Relaxed structures from a DFT study of these cases:
- dimethylbis(methylcyclopentadienyl)hafnium adsorbed on a full inhibitor layer of (dimethylamino)trimethylsilane (bound by SiMe3(NMe2) → SiC5H14N* + ½ H2; 1.9 per nm²) on bare Ru(0001)
- the reaction [C5H14NSi]* + Hf(MeCp)2Me2 → Me* + [C5H14NSi]Hf(MeCp)2Me* (Hf(MeCp)2Me2 = dimethylbis(methylcyclopentadienyl)hafnium) at a full inhibitor layer of (dimethylamino)trimethylsilane (bound by SiMe3(NMe2) → SiC5H14N* + ½ H2; 1.9 per nm²) on bare Ru(0001)
- the reaction Hf(MeCp)2Me2 → C14H19Hf* + H* (by C-H scission; Hf(MeCp)2Me2 = dimethylbis(methylcyclopentadienyl)hafnium) at a full inhibitor layer of (dimethylamino)trimethylsilane (bound by SiMe3(NMe2) → SiC5H14N* + ½ H2; 1.9 per nm²) on bare Ru(0001)
- dimethylbis(methylcyclopentadienyl)hafnium adsorbed on a full inhibitor layer of (dimethylamino)trimethylsilane (bound by SiMe3(NMe2) → SiC5H14N* + ½ H2; 1.9 per nm²), less one molecule per cell, on bare Ru(0001)
- the reaction Hf(MeCp)2Me2 → C14H19Hf* + H* (by C-H scission; Hf(MeCp)2Me2 = dimethylbis(methylcyclopentadienyl)hafnium) at a full inhibitor layer of (dimethylamino)trimethylsilane (bound by SiMe3(NMe2) → SiC5H14N* + ½ H2; 1.9 per nm²), less one molecule per cell, on bare Ru(0001)
- the reaction [C5H14NSi]* + Hf(MeCp)2Me2 → Me* + [C5H14NSi]Hf(MeCp)2Me* (Hf(MeCp)2Me2 = dimethylbis(methylcyclopentadienyl)hafnium) at a full inhibitor layer of (dimethylamino)trimethylsilane (bound by SiMe3(NMe2) → SiC5H14N* + ½ H2; 1.9 per nm²), less one molecule per cell, on bare Ru(0001)

They can include metastable forms and reference structures, such as a clean host or a free molecule. Learned potentials proposed many of the starting structures, and made any amorphous part.

A slab (C29H62HfN3Ru100Si3), relaxed in r2SCAN+rVV10 with the first 50 atoms held:
198
Lattice="13.485 0 0 -6.7425 11.6784 0 0 0 30" pbc="T T F"
Ru 0 1.557 6
Ru 2.697 1.557 6
Ru 5.394 1.557 6
Ru 8.091 1.557 6
Ru 10.788 1.557 6
Ru -1.349 3.893 6
Ru 1.348 3.893 6
Ru 4.045 3.893 6
Ru 6.742 3.893 6
Ru 9.439 3.893 6
Ru -2.697 6.229 6
Ru 0 6.229 6
Ru 2.697 6.229 6
Ru 5.394 6.229 6
Ru 8.091 6.229 6
Ru -4.046 8.564 6
Ru -1.349 8.564 6
Ru 1.348 8.564 6
Ru 4.045 8.564 6
Ru 6.742 8.564 6
Ru -5.394 10.9 6
Ru -2.697 10.9 6
Ru 0 10.9 6
Ru 2.697 10.9 6
Ru 5.394 10.9 6
Ru 1.348 0.779 8.126
Ru 4.045 0.779 8.126
Ru 6.742 0.779 8.126
Ru 9.439 0.779 8.126
Ru 12.136 0.779 8.126
Ru 0 3.114 8.126
Ru 2.697 3.114 8.126
Ru 5.394 3.114 8.126
Ru 8.091 3.114 8.126
Ru 10.788 3.114 8.126
Ru -1.349 5.45 8.126
Ru 1.348 5.45 8.126
Ru 4.045 5.45 8.126
Ru 6.742 5.45 8.126
Ru 9.439 5.45 8.126
Ru -2.697 7.786 8.126
Ru 0 7.786 8.126
Ru 2.697 7.786 8.126
Ru 5.394 7.786 8.126
Ru 8.091 7.786 8.126
Ru -4.046 10.121 8.126
Ru -1.349 10.121 8.126
Ru 1.348 10.121 8.126
Ru 4.045 10.121 8.126
Ru 6.742 10.121 8.126
Ru 0 1.562 10.245
Ru 2.684 1.567 10.232
Ru 5.415 1.566 10.239
Ru 8.094 1.564 10.226
Ru 0.015 6.226 10.23
Ru -4.048 8.56 10.249
Ru -5.391 10.91 10.245
Ru -2.704 10.886 10.227
Ru 2.693 10.898 10.245
Ru 10.782 1.564 10.251
Ru -1.34 3.873 10.258
Ru 1.339 3.886 10.267
Ru 4.046 3.887 10.256
Ru 6.75 3.893 10.253
Ru 9.443 3.903 10.268
Ru -2.709 6.224 10.25
Ru 2.703 6.227 10.255
Ru 8.091 6.233 10.256
Ru 5.4 6.251 10.255
Ru -1.359 8.563 10.259
Ru 1.346 8.566 10.258
Ru 4.049 8.558 10.263
Ru 6.728 8.557 10.26
Ru 0.008 10.909 10.254
Ru 5.38 10.887 10.258
Ru 1.371 0.724 12.309
Ru 4.077 0.791 12.257
Ru 9.448 0.782 12.299
Ru 12.096 0.761 12.279
Ru 2.701 3.125 12.291
Ru 5.407 3.145 12.283
Ru 8.081 3.102 12.292
Ru 10.769 3.098 12.277
Ru -1.315 5.448 12.28
Ru 1.376 5.403 12.283
Ru 4.055 5.409 12.292
Ru 6.752 5.426 12.295
Ru -2.658 7.735 12.333
Ru -0.023 7.795 12.287
Ru 2.656 7.77 12.326
Ru 8.097 7.783 12.286
Ru -4.082 10.094 12.291
Ru 1.363 10.127 12.3
Ru 6.76 10.105 12.301
Ru -1.354 10.153 12.302
Ru 4.032 10.156 12.311
Ru 6.701 0.782 12.358
Ru 0.022 3.044 12.421
Ru 9.42 5.461 12.407
Ru 5.371 7.717 12.578
H 5.368 9.365 13.355
C 5.468 0.136 14.015
C -1.468 6.951 14.014
H -1.104 5.861 14.124
H 4.419 0.572 14.177
H -1.42 10.699 14.24
C 1.562 0.04 14.321
H 2.918 8.276 14.268
H 1.365 10.274 14.346
H 2.28 6.526 14.396
H -0.602 7.544 14.394
H 9.259 0.964 14.593
H 11.394 2.25 14.629
H 3.492 2.728 14.559
H 4.203 5.131 14.565
C 5.24 7.139 14.625
H -5.986 11.046 14.638
H -4.235 11.222 14.599
H 12.352 0.772 14.701
N 9.492 5.669 14.722
N 0.009 2.564 14.768
H 7.891 7.026 14.789
C 2.25 7.548 14.807
H -4.066 9.026 14.841
H 9.063 3.624 14.859
H 7.42 5.327 14.929
H 1.234 7.912 14.904
H 7.13 2.94 15.015
H 10.765 4.02 15.003
C 12.272 1.8 15.094
H 0.799 4.477 15.147
C 4.764 5.883 15.129
H 7.401 9.02 15.095
C 8.172 6.067 15.22
C 9.768 4.34 15.287
H -0.946 4.353 15.308
Si -2.802 6.922 15.296
Si 1.407 1.563 15.351
H 5.933 9.896 15.434
C 2.91 2.655 15.49
H 5.481 3.099 15.549
C -0.012 3.838 15.502
C 1.19 10.366 15.464
Si 6.242 0.74 15.635
C 9.032 0.798 15.677
C -3.507 8.6 15.674
H 0.28 9.798 15.68
C 6.415 2.582 15.759
H 2.658 3.673 15.788
C 5.827 7.777 15.773
C 6.554 9.07 15.784
N 7.819 0.046 15.87
H -2.647 9.254 15.853
H 2.044 9.874 15.924
H 9.883 0.262 16.104
H 8.96 1.779 16.147
H 12.107 1.731 16.178
H 3.565 2.241 16.26
H 8.172 6.143 16.316
H 9.673 4.332 16.382
H 4.247 10.168 16.397
C 5.149 5.694 16.477
H 0.079 3.692 16.589
H -4.124 8.604 16.576
H 0.601 6.176 16.713
Hf 3.489 7.432 16.679
H 4.109 0.077 16.795
H 6.756 2.878 16.756
H 6.931 9.319 16.778
C 5.796 6.883 16.888
C 5.176 0.057 17.028
H -1.682 5.42 17.049
C -2.218 6.366 17
C 1.009 1.046 17.124
H 4.975 4.811 17.072
H 0.176 0.342 17.179
H -1.303 10.694 17.234
C 3.927 9.574 17.258
H -1.564 7.14 17.413
H 1.889 0.532 17.523
C 1.32 6.442 17.47
H 2.534 4.585 17.695
H -3.079 6.294 17.673
H 3.108 10.108 17.75
H 0.795 1.88 17.798
H 6.234 7.079 17.859
H 0.82 8.57 17.903
H 5.337 0.616 17.953
C 2.355 5.615 17.966
H 4.773 9.575 17.96
C 1.431 7.7 18.098
C 3.099 6.354 18.93
C 2.521 7.64 18.999
H 4.833 5.119 19.276
H 2.87 8.448 19.623
C 4.199 5.836 19.799
H 4.832 6.648 20.16
H 3.786 5.327 20.674

A slab (C29H62HfN3Ru100Si3), relaxed in r2SCAN+rVV10 with the first 50 atoms held:
198
Lattice="13.485 0 0 -6.7425 11.6784 0 0 0 30" pbc="T T F"
Ru 0 1.557 6
Ru 2.697 1.557 6
Ru 5.394 1.557 6
Ru 8.091 1.557 6
Ru 10.788 1.557 6
Ru -1.349 3.893 6
Ru 1.348 3.893 6
Ru 4.045 3.893 6
Ru 6.742 3.893 6
Ru 9.439 3.893 6
Ru -2.697 6.229 6
Ru 0 6.229 6
Ru 2.697 6.229 6
Ru 5.394 6.229 6
Ru 8.091 6.229 6
Ru -4.046 8.564 6
Ru -1.349 8.564 6
Ru 1.348 8.564 6
Ru 4.045 8.564 6
Ru 6.742 8.564 6
Ru -5.394 10.9 6
Ru -2.697 10.9 6
Ru 0 10.9 6
Ru 2.697 10.9 6
Ru 5.394 10.9 6
Ru 1.348 0.779 8.126
Ru 4.045 0.779 8.126
Ru 6.742 0.779 8.126
Ru 9.439 0.779 8.126
Ru 12.136 0.779 8.126
Ru 0 3.114 8.126
Ru 2.697 3.114 8.126
Ru 5.394 3.114 8.126
Ru 8.091 3.114 8.126
Ru 10.788 3.114 8.126
Ru -1.349 5.45 8.126
Ru 1.348 5.45 8.126
Ru 4.045 5.45 8.126
Ru 6.742 5.45 8.126
Ru 9.439 5.45 8.126
Ru -2.697 7.786 8.126
Ru 0 7.786 8.126
Ru 2.697 7.786 8.126
Ru 5.394 7.786 8.126
Ru 8.091 7.786 8.126
Ru -4.046 10.121 8.126
Ru -1.349 10.121 8.126
Ru 1.348 10.121 8.126
Ru 4.045 10.121 8.126
Ru 6.742 10.121 8.126
Ru -0.003 1.562 10.245
Ru 2.69 1.568 10.242
Ru 5.417 1.561 10.249
Ru 8.093 1.562 10.223
Ru 10.782 1.557 10.248
Ru -2.712 6.224 10.244
Ru 0.012 6.221 10.243
Ru 2.69 6.216 10.248
Ru 8.089 6.226 10.241
Ru -4.049 8.563 10.231
Ru 4.059 8.554 10.242
Ru 6.73 8.559 10.25
Ru -5.393 10.914 10.246
Ru -2.698 10.886 10.232
Ru -1.341 3.875 10.257
Ru 1.336 3.886 10.267
Ru 4.045 3.887 10.266
Ru 6.745 3.888 10.251
Ru 9.443 3.903 10.267
Ru 5.398 6.246 10.254
Ru -1.359 8.566 10.256
Ru 1.335 8.562 10.264
Ru 0.003 10.904 10.261
Ru 2.69 10.901 10.254
Ru 5.386 10.893 10.25
Ru 1.373 0.728 12.308
Ru 4.083 0.795 12.274
Ru 9.438 0.81 12.289
Ru 12.096 0.75 12.274
Ru 2.7 3.13 12.3
Ru 5.403 3.143 12.298
Ru 8.085 3.098 12.288
Ru 10.764 3.091 12.278
Ru -1.332 5.446 12.285
Ru 1.37 5.428 12.298
Ru 4.047 5.411 12.296
Ru 6.742 5.416 12.286
Ru -2.681 7.734 12.319
Ru -0.034 7.773 12.316
Ru 2.659 7.765 12.287
Ru 8.127 7.78 12.285
Ru -4.067 10.102 12.284
Ru -1.338 10.146 12.32
Ru 1.384 10.106 12.328
Ru 4.021 10.132 12.324
Ru 6.75 10.133 12.299
Ru 6.719 0.775 12.366
Ru 0.007 3.041 12.417
Ru 9.394 5.466 12.398
Ru 5.336 7.733 12.516
H 6.761 8.537 13.276
C -1.58 6.952 14
C 5.582 0.11 14.053
H -1.224 5.858 14.128
C 2.688 9.367 14.134
H 4.522 0.546 14.179
H 2.519 8.238 14.187
C 1.582 0.046 14.313
H -1.303 10.671 14.272
H -0.708 7.548 14.364
H 3.712 9.755 14.367
H 8.761 0.684 14.554
H 11.318 2.266 14.633
H 3.654 5.515 14.554
C 4.985 7.346 14.566
H 1.847 9.939 14.563
H -5.928 11.005 14.614
H -4.19 11.274 14.583
H 12.244 0.764 14.657
H 3.024 3.308 14.704
N -0.062 2.526 14.776
H 8.939 3.655 14.841
H 7.265 5.381 14.845
N 9.355 5.705 14.755
H 7.754 7.079 14.795
H -4.151 9.039 14.858
H 5.454 3.089 14.956
C 12.189 1.782 15.081
H 10.627 4.061 15.092
C 4.29 6.209 15.111
H 0.878 6.426 15.136
H -0.966 4.361 15.237
H 0.793 4.383 15.217
C 8.011 6.105 15.204
H 5.891 10.039 15.221
C 9.612 4.372 15.32
Si -2.902 6.93 15.311
H 7.349 9.079 15.259
Si 1.338 1.54 15.366
H 7.12 3.024 15.481
C -0.077 3.798 15.507
C 8.908 0.724 15.644
C 2.771 2.703 15.587
Si 6.147 0.784 15.728
C 6.118 2.659 15.713
C 5.582 7.975 15.718
C -3.592 8.613 15.691
H 0.234 8.994 15.665
H 3.658 2.131 15.85
C 6.39 9.223 15.755
H 9.767 0.094 15.899
H 9.169 1.762 15.901
H -2.726 9.261 15.864
C 1.031 6.942 16.074
H 12.023 1.688 16.165
Hf 3.175 8.077 16.248
N 7.712 0.269 16.334
H 7.95 6.139 16.303
C 0.702 8.296 16.346
H 2.57 3.384 16.419
H 9.454 4.351 16.408
C 4.566 6.07 16.497
H -2.81 11.649 16.545
H -0.079 3.651 16.598
H -4.202 8.623 16.597
H 5.828 3.068 16.687
H 6.585 9.54 16.78
C 5.359 7.168 16.872
C 4.925 0.084 16.985
H -1.731 5.407 16.991
C -2.273 6.352 16.989
H 4.387 10.478 16.981
H 0.112 0.221 17.13
C 0.91 0.966 17.115
H 4.239 5.265 17.138
C 1.637 6.408 17.235
H -1.495 10.766 17.305
H 1.98 5.392 17.356
H -1.6 7.118 17.384
H 1.8 0.492 17.54
C 3.92 9.717 17.62
H -3.112 6.261 17.688
C 1.128 8.589 17.655
C 7.869 0.547 17.763
H 0.626 1.78 17.788
H 4.823 0.707 17.878
H 5.732 7.38 17.864
H 7.875 1.629 17.981
H 8.825 0.151 18.111
H 1.047 9.549 18.138
C 1.723 7.428 18.214
H 3.158 10.22 18.211
H 7.073 0.089 18.35
H 4.703 9.399 18.314
H 3.046 6.515 19.637
C 2.285 7.295 19.592
H 2.734 8.231 19.926
H 1.5 7.03 20.306

A slab (C15H42N3Ru100Si3), relaxed in r2SCAN+rVV10 with the first 50 atoms held:
163
Lattice="13.485 0 0 -6.7425 11.6784 0 0 0 25" pbc="T T F"
Ru 0 1.557 6
Ru 2.697 1.557 6
Ru 5.394 1.557 6
Ru 8.091 1.557 6
Ru 10.788 1.557 6
Ru -1.349 3.893 6
Ru 1.348 3.893 6
Ru 4.045 3.893 6
Ru 6.742 3.893 6
Ru 9.439 3.893 6
Ru -2.697 6.229 6
Ru 0 6.229 6
Ru 2.697 6.229 6
Ru 5.394 6.229 6
Ru 8.091 6.229 6
Ru -4.046 8.564 6
Ru -1.349 8.564 6
Ru 1.348 8.564 6
Ru 4.045 8.564 6
Ru 6.742 8.564 6
Ru -5.394 10.9 6
Ru -2.697 10.9 6
Ru 0 10.9 6
Ru 2.697 10.9 6
Ru 5.394 10.9 6
Ru 1.348 0.779 8.126
Ru 4.045 0.779 8.126
Ru 6.742 0.779 8.126
Ru 9.439 0.779 8.126
Ru 12.136 0.779 8.126
Ru 0 3.114 8.126
Ru 2.697 3.114 8.126
Ru 5.394 3.114 8.126
Ru 8.091 3.114 8.126
Ru 10.788 3.114 8.126
Ru -1.349 5.45 8.126
Ru 1.348 5.45 8.126
Ru 4.045 5.45 8.126
Ru 6.742 5.45 8.126
Ru 9.439 5.45 8.126
Ru -2.697 7.786 8.126
Ru 0 7.786 8.126
Ru 2.697 7.786 8.126
Ru 5.394 7.786 8.126
Ru 8.091 7.786 8.126
Ru -4.046 10.121 8.126
Ru -1.349 10.121 8.126
Ru 1.348 10.121 8.126
Ru 4.045 10.121 8.126
Ru 6.742 10.121 8.126
Ru -0.003 1.565 10.242
Ru 2.696 1.568 10.238
Ru 5.412 1.562 10.246
Ru 8.092 1.558 10.227
Ru 6.743 3.89 10.245
Ru 5.394 6.23 10.25
Ru -4.052 8.567 10.234
Ru -1.355 8.553 10.238
Ru 4.038 8.557 10.247
Ru -5.394 10.914 10.24
Ru -2.704 10.891 10.231
Ru 10.783 1.562 10.251
Ru -1.335 3.881 10.267
Ru 1.344 3.89 10.267
Ru 4.046 3.892 10.254
Ru 9.442 3.906 10.274
Ru -2.715 6.225 10.258
Ru 0.012 6.221 10.252
Ru 2.692 6.225 10.26
Ru 8.094 6.23 10.257
Ru 1.348 8.573 10.283
Ru 6.736 8.565 10.258
Ru 0.019 10.893 10.252
Ru 2.689 10.892 10.254
Ru 5.39 10.898 10.252
Ru 1.363 0.741 12.301
Ru 4.086 0.794 12.272
Ru 6.709 0.755 12.342
Ru 9.441 0.806 12.277
Ru 12.094 0.762 12.273
Ru 2.717 3.129 12.298
Ru 8.079 3.086 12.291
Ru 10.767 3.093 12.287
Ru 5.403 3.15 12.302
Ru 1.39 5.449 12.305
Ru 4.048 5.448 12.307
Ru 6.72 5.437 12.293
Ru -1.344 5.459 12.302
Ru -2.662 7.744 12.325
Ru -0.002 7.77 12.305
Ru 2.713 7.754 12.309
Ru 5.386 7.783 12.303
Ru 8.075 7.801 12.279
Ru -4.086 10.114 12.295
Ru -1.366 10.13 12.283
Ru 4.063 10.1 12.288
Ru 6.754 10.101 12.306
Ru 0.029 3.043 12.416
Ru 9.38 5.46 12.412
Ru 1.403 10.136 12.417
C -1.167 11.565 14
C -1.676 6.949 14.064
H -1.532 10.455 14.113
H -1.382 5.84 14.181
C -5.242 11.551 14.235
H 4.699 0.455 14.399
H -0.794 7.476 14.482
H -4.297 11.038 14.506
H -6.063 10.885 14.568
H 9.662 0.324 14.725
H 12.296 0.839 14.711
H 11.462 2.393 14.692
H 3.319 3.028 14.685
N 0.095 2.528 14.776
N 9.288 5.63 14.772
N 1.506 10.409 14.788
H 3.62 10.375 14.815
H 9.167 3.534 14.86
H 7.265 5.035 14.881
H 7.504 6.788 14.861
H -4.744 8.77 14.866
H 2.278 8.455 14.966
H 8.045 1.948 15.085
C 12.311 1.861 15.126
H 10.782 4.186 15.1
H 1.076 4.351 15.195
C 7.905 5.85 15.245
H 0.535 8.575 15.211
C 2.799 11.011 15.174
Si 1.435 1.407 15.295
C 9.731 4.341 15.33
H -0.68 4.414 15.287
Si -3.075 6.951 15.302
Si 0.131 11.479 15.333
C 1.483 9.066 15.407
C 2.99 2.413 15.533
C 0.19 3.801 15.515
C -4.016 8.522 15.64
H -3.305 9.352 15.696
H 3.819 1.744 15.78
C 7.472 1.473 15.88
H 6.598 2.107 16.065
H 12.174 1.79 16.214
H 7.862 5.855 16.345
H 2.884 11.099 16.269
H 2.85 3.08 16.389
H 9.586 4.301 16.418
H 1.641 9.125 16.493
H 0.224 3.639 16.603
H -4.527 8.453 16.605
H -1.073 9.681 16.619
H 8.07 1.434 16.795
C -0.657 10.667 16.837
C 1.015 0.818 17.04
H -1.727 5.608 16.977
C -2.37 6.489 16.989
H 0.187 0.107 17.059
H -1.482 11.304 17.173
H -1.768 7.33 17.347
H 1.896 0.292 17.421
H 0.793 1.625 17.744
H -3.159 6.324 17.729
H 0.037 10.562 17.675

A slab (C29H62HfN3Ru100Si3), relaxed in r2SCAN+rVV10 with the first 50 atoms held:
198
Lattice="13.485 0 0 -6.7425 11.6784 0 0 0 30" pbc="T T F"
Ru 0 1.557 6
Ru 2.697 1.557 6
Ru 5.394 1.557 6
Ru 8.091 1.557 6
Ru 10.788 1.557 6
Ru -1.349 3.893 6
Ru 1.348 3.893 6
Ru 4.045 3.893 6
Ru 6.742 3.893 6
Ru 9.439 3.893 6
Ru -2.697 6.229 6
Ru 0 6.229 6
Ru 2.697 6.229 6
Ru 5.394 6.229 6
Ru 8.091 6.229 6
Ru -4.046 8.564 6
Ru -1.349 8.564 6
Ru 1.348 8.564 6
Ru 4.045 8.564 6
Ru 6.742 8.564 6
Ru -5.394 10.9 6
Ru -2.697 10.9 6
Ru 0 10.9 6
Ru 2.697 10.9 6
Ru 5.394 10.9 6
Ru 1.348 0.779 8.126
Ru 4.045 0.779 8.126
Ru 6.742 0.779 8.126
Ru 9.439 0.779 8.126
Ru 12.136 0.779 8.126
Ru 0 3.114 8.126
Ru 2.697 3.114 8.126
Ru 5.394 3.114 8.126
Ru 8.091 3.114 8.126
Ru 10.788 3.114 8.126
Ru -1.349 5.45 8.126
Ru 1.348 5.45 8.126
Ru 4.045 5.45 8.126
Ru 6.742 5.45 8.126
Ru 9.439 5.45 8.126
Ru -2.697 7.786 8.126
Ru 0 7.786 8.126
Ru 2.697 7.786 8.126
Ru 5.394 7.786 8.126
Ru 8.091 7.786 8.126
Ru -4.046 10.121 8.126
Ru -1.349 10.121 8.126
Ru 1.348 10.121 8.126
Ru 4.045 10.121 8.126
Ru 6.742 10.121 8.126
Ru 0 1.558 10.237
Ru 5.397 1.57 10.245
Ru 8.101 1.563 10.244
Ru 10.784 1.553 10.247
Ru -1.344 3.892 10.243
Ru 1.345 3.898 10.243
Ru 4.045 3.893 10.241
Ru -2.694 6.234 10.246
Ru 0.01 6.233 10.24
Ru -1.344 8.554 10.231
Ru 4.042 8.564 10.246
Ru -5.395 10.921 10.227
Ru 0.011 10.887 10.248
Ru 2.69 1.563 10.25
Ru 6.739 3.903 10.254
Ru 9.432 3.895 10.254
Ru 2.695 6.225 10.258
Ru 5.402 6.232 10.267
Ru 8.071 6.235 10.271
Ru -4.057 8.561 10.265
Ru 1.343 8.569 10.262
Ru 6.739 8.565 10.26
Ru -2.692 10.888 10.251
Ru 2.686 10.895 10.267
Ru 5.391 10.901 10.255
Ru 4.062 0.793 12.288
Ru 6.735 0.793 12.298
Ru 9.47 0.796 12.299
Ru 12.094 0.765 12.285
Ru 0.042 3.1 12.291
Ru 2.695 3.126 12.296
Ru 5.362 3.122 12.278
Ru 8.08 3.082 12.288
Ru 10.772 3.123 12.321
Ru 4.01 5.44 12.293
Ru 9.479 5.436 12.286
Ru -1.355 5.452 12.325
Ru 1.358 5.456 12.303
Ru -2.667 7.829 12.284
Ru -0.007 7.759 12.294
Ru 2.707 7.764 12.292
Ru 5.365 7.803 12.307
Ru -4.06 10.131 12.303
Ru 4.06 10.124 12.289
Ru -1.332 10.158 12.329
Ru 6.743 10.151 12.318
Ru 1.346 0.772 12.372
Ru 6.716 5.421 12.414
Ru 8.118 7.762 12.369
Ru 1.372 10.086 12.406
C -2.644 4.718 14.022
C -1.144 11.497 14.027
C -5.375 11.183 14.115
H 6.377 0.672 14.168
H -0.753 2.313 14.235
H 7.266 10.439 14.286
H -4.426 10.552 14.254
H 4.669 0.289 14.407
H 10.788 3.671 14.403
H -1.715 5.185 14.431
H 10 5.271 14.472
C 8.483 7.645 14.497
H 4.966 7.95 14.625
H 7.215 3.236 14.711
H -4.037 7.182 14.745
H 0.818 3.01 14.773
H 4.966 3.922 14.846
N 6.598 5.257 14.754
H 4.499 5.628 14.785
N 1.294 10.036 14.773
H 8.642 0.389 14.939
H 1.168 7.923 14.917
H -4.937 8.668 14.89
H 3.212 10.889 14.876
H -1.145 7.928 14.968
H 2.805 8.579 14.957
H 12.313 0.05 15.072
H 3.281 1.994 15.134
C -0.135 2.611 15.127
H 8.507 4.387 15.09
C 5.23 4.926 15.199
H 0.564 5.513 15.246
C 7.457 4.163 15.252
C 1.777 8.743 15.297
Si -0.423 10.33 15.278
C 2.212 11.076 15.282
Si 7.109 6.865 15.427
H -0.758 3.451 15.54
C 5.582 7.939 15.538
H -2.428 8.966 15.556
C -1.357 8.753 15.655
H 5.874 8.978 15.714
Si 1.458 0.406 15.761
H 2.641 3.969 15.833
C 12.308 0.625 16.011
H 11.391 1.207 16.006
C 3.019 1.375 15.998
N 0.024 1.512 16.077
H 3.835 0.67 16.166
C 0.937 5.324 16.25
H 7.293 3.993 16.326
H 5.159 4.942 16.299
H 10.508 3.01 16.389
H 4.932 7.618 16.359
H 1.768 8.73 16.4
H 2.259 11.065 16.381
C 2.037 4.483 16.566
H -1.164 8.443 16.688
H 6.752 0.551 16.89
H 2.944 1.992 16.892
H 5.558 11.622 16.861
H 7.294 10.111 17.03
C -0.351 11.201 16.956
H -4.441 10.205 17.061
C -5.355 10.805 17.131
H -2.478 5.495 17.177
C 7.627 6.551 17.22
C 10.929 3.282 17.346
H 8.542 5.959 17.294
C 0.464 5.88 17.449
H -1.357 11.228 17.388
H -0.358 6.571 17.533
Hf -0.064 3.457 17.597
H 7.828 7.521 17.688
H 0.282 10.663 17.669
C -2.294 4.606 17.764
H 6.856 6.054 17.817
C 2.264 4.539 17.96
H -5.387 11.249 18.127
H 3.928 3.187 18.186
H 11.238 1.333 18.385
C 11.297 2.409 18.393
C 1.248 5.362 18.514
C 3.436 4.006 18.71
H 1.926 1.761 18.774
H 4.176 4.804 18.827
C 0.943 2.11 19.1
C -1.804 4.565 19.097
H 0.328 1.226 19.291
C -1.722 3.203 19.467
H -1.201 6.602 19.503
H 1.152 5.611 19.561
H 3.16 3.663 19.707
C -1.6 5.725 20.013
H 1.091 2.608 20.064
H -1.373 2.835 20.42
H -2.561 6.017 20.445
H -0.933 5.471 20.837
